GGA-PBEsol predicts that geikielite (MgTiO3) (R-3) (at 6 GPa) has a change in cell volume of -3.222 %.
GGA-PBEsol predicts that YInSnMoS8 (I-4m2) (at 1.5 GPa) has a change in cell volume of -2.334 %.
PBE+D3(BJ) gives 2H-niobium disulphide (external pressure of 2 GPa) a change in cell volume of -3.581 %.
GGA-PBE predicts that BiRuLa$_{2}$O$_{6}$ (R3) (external pressure of 5 GPa) (remark: doubtful: the cells may differ in a second way, such as a distortion that only some of them made, so their differences needn't come from the stated change) has a change in cell volume of -6.278 %.
GGA-PBEsol predicts that ordered PbHf$_{0.5}$Zr$_{0.5}$O$_{3}$ (P4/mmm) (external pressure of 4 GPa) has a change in cell volume of -2.150 %.
PBE+D3(BJ) predicts that W3MoS8 (P-6m2) (at 1.5 GPa) has a change in cell volume of -2.526 %.
r²SCAN predicts that ThBi$_{2}$ (P4/nmm) (external pressure of 2 GPa) has a change in cell volume of -2.767 %.
r²SCAN gives Zn$_{2}$PH (P$\bar{6}$m2) (external pressure of 2 GPa) a change in cell volume of -2.563 %.
LDA gives ordered Mg$_{0.5}$Cd$_{0.25}$Zn$_{0.25}$O (P3m1) (external pressure of 1.5 GPa) a change in cell volume of -1.120 %.
GGA-PBE predicts that BaSc$_{2}$TiO$_{6}$ (R32) (external pressure of 10 GPa) has a change in cell volume of -7.929 %.
GGA-PBEsol predicts that MgZnSn2O6 (R3) (at 2 GPa) has a change in cell volume of -1.245 %.
rev-vdW-DF2 gives Sn4PtTe10 (P-3m1) (at 4 GPa) a change in cell volume of -6.332 %.